Computed values

(100)-oriented ordered Ta0.8Nb0.2C surface (space group No. 12), thickness t = 4.6 Å by r2SCAN meta-GGA → vacuum work function 4.51 eV
Ti2CdPb (space group I4/mmm), neutral Cd interstitial, 32-atom cell, from the pure elements by r2SCAN meta-GGA (remark: doubtful: it includes the strain energy of another functional's geometry) → formation energy 3.68 eV
(010)-oriented As2 Ba1 Ga2 surface (space group No. 14), thickness t = 20.2 Å by HSE06@PBE → theoretical lowest direct bandgap 1.244 eV
3R-MoSSe (space group R3m), sheet, 1 layer by rVV10 (remark: doubtful: it includes the strain energy of another functional's geometry) → formation energy from the elements -0.68 eV per atom
Al4 Ni3 Pt1 (space group No. 123) by DFT-LDA → DOS within ~0.2 eV of EF 0.407 states/eV per atom
Br2 Lu1 O2 Sc1 (space group No. 99), Te(Br) (8-fold site), substituted fraction x = 1/8 by PBE+D3(BJ) (remark: doubtful) → net spin magnetic moment per cell 0.331 Bohr magnetons, max. atomic spin moment ms 0.124 Bohr magnetons
Ge1 Se1 Sn1 Te1 (space group No. 160) by PET-OMAD-S (machine-learned potential) → incompressibility 39 GPa
Al1 C2 Nb3 (space group No. 194), v(Al)^{×}, 48-atom simulation cell by r2SCAN meta-GGA → average nearest-neighbor outward relaxation at the defect site -0.010 angstrom, maximum change in position of a host atom 0.079 angstrom
(110)-oriented CsCl-type RuTi surface, thickness t = 6.5 Å by BLYP → vacuum work function 4.24 eV
α-sodium aluminate, Pb(Al), +1.2% biaxial strain in the (0001) plane (indexed on the ordered cell), 1 in 7 by DFT (PBE) → net spin magnetic moment per cell 0.926 Bohr magnetons, max. atomic spin moment ms 0.150 Bohr magnetons
Al1 Cd1 In1 S4, v(S)^{×} (next to 3 Cd and 1 In) in a sheet, 28-atom simulation cell by HSE06@PBE → theoretical largest spacing between adjacent energy levels near the Fermi level 1.751 eV, theoretical energy of the lowest unoccupied state relative to the highest occupied state 1.751 eV
Cu1 Ni1 Sb2 (space group No. 164) by r2SCAN meta-GGA → formation energy from the elements -0.14 eV per atom